Within hybrid DFT (HSE06), amorphous In–Ga mixed oxide, In:Ga = 3:1 in at.% (remark: a learned potential made the glass) is found to have a share of the lowest empty state on In of 40 %, a share of the lowest empty state on Ga of 8 % and a share of the lowest empty state on O of 53 %.

Within scalar-relativistic ωB97M-V, the isolated neutral Sb–Au diatomic system (lowest electronic state found, relative to the separate atoms) (remark: not checked against measurements) is found to have an interaction energy (0.9 Å apart) of 521.9 eV, an interaction energy (1 Å apart) of 331.8 eV, an interaction energy (1.1 Å apart) of 214.5 eV, an interaction energy (1.2 Å apart) of 139.5 eV, an interaction energy (1.3 Å apart) of 89.86 eV and an interaction energy (1.4 Å apart) of 57.16 eV.

gaseous SiH2Br (name: bromosilyl radical) was studied in PBE0-D3(BJ)//ωB97X-D3(BJ), where its adiabatic ionization energy equals 7.88 eV.

the surface reaction SiH₂CH₃(ads) → SiHCH₃(ads) + H(ads) on ScSi(010) with mixed Sc/Si termination (c < a < b) was studied in RPBE//rev-vdW-DF2 (remark: the program warned about an electronic state), where its activation barrier from the adsorbed reactant equals 0.43 eV.

Within hybrid DFT (HSE06), the Ge-vacancy pair (Ge_Ga–V_Ga) in GaN (charge 0, spin 1, about C1 symmetry, nucleus: Ga with 4 N at 1.92 to 1.95 Å, 1.92 Å from the atom with the most spin, the lower in isotropic coupling's size of 2 such) (remark: the isotropic part lacks core polarization) is found to have a principal ⁶⁹Ga hyperfine value (smallest in size) of -50.4 MHz, a principal ⁶⁹Ga hyperfine value (middle in size) of -51.5 MHz and a principal ⁶⁹Ga hyperfine value (largest in size) of -52.2 MHz.

the gas-phase reaction Mg(NEt2)2 + NH3 → Mg(NH2)(NEt2) + HNEt2 was studied in transition-state theory on r2SCAN-D4//PBE0-D3(BJ) (remark: not checked against measurements; the saddle lies below the separated products; the reactants first form a complex; the barrier from the reactants' complex may be much higher), where its log10 of the rate per molecule in s⁻¹ under 100 Pa of the co-reactant (400 °C) equals 6.4.

Within ωB97M-V//ωB97X-D3(BJ), the gas-phase ion-pair formation e⁻ + Rh(Me-amd) → Rh⁺ + Me-amd⁻ + e⁻ (Me-amd: N,N'-dimethylacetamidinato) (remark: not checked against measurements; a ground state's spin is unsure; an atom's spin-orbit lowering may be too small) is found to have a thermochemical threshold energy at 0 K of 8.44 eV.

vacant O site in amorphous In–Ga–Zn oxide (In:Ga:Zn = 5:1:6) (mean over sites) was studied in HSE06 (relaxed in HSE06) (remark: a learned potential made the glass; not checked against measurements; the RPA puts such levels lower in energy; leaves out sites that trap nothing, so probably too deep for the whole film; some of its traps are shallow in r2SCAN, and may ionise in a larger cell), where its transition level below conduction band (+2/0) equals -0.18 eV, its transition level below conduction band (+2/0, after any downhill hop at each charge) equals -0.38 eV and its transition level below conduction band (+2/0, with both charges kept at one site) equals -0.08 eV.

the reaction SiCl* + H* → HCl* + Si* on Mo/Si-terminated tetragonal MoSi2(110) was studied in optB88-vdW//rev-vdW-DF2 (remark: not checked against measurements), where its reaction energy (each species adsorbed separately) equals 0.78 eV.

Within ωB97M-V//ωB97X-D3(BJ), the unimolecular decomposition Os(OH)₄⁻ → OH + Os(OH)₃⁻ in vacuum (remark: not checked against measurements; a ground state's spin is unsure) is found to have a dissociation energy at 0 K of 4.46 eV.

the reaction Co(cyclo[CCHCHCHCH])(CO)2* → Co(CO)2* + cyclo[CCHCHCHCH]* on Co/Si-terminated CoSi(100) was studied in RPBE//rev-vdW-DF2 (remark: this method puts whole depositions too far uphill), where its reaction energy (each species adsorbed separately) equals 0.20 eV.

Within PBE0-D3(BJ)//ωB97X-D3(BJ), the gas-phase dissociative electron attachment e⁻ + MoCl3(OEt) → MoCl2(OEt) + Cl⁻ (remark: not checked against measurements) is found to have a thermochemical threshold energy at 0 K of -0.12 eV.